AcMnTeO6 in P-31c, trigonal | BEEF-vdW | net moment: 0.44 μB per atom
NiRh7Pd2 in C2, monoclinic, -0.8% biaxial strain in the (001) plane | PBEsol | net moment: 0.03 μB per atom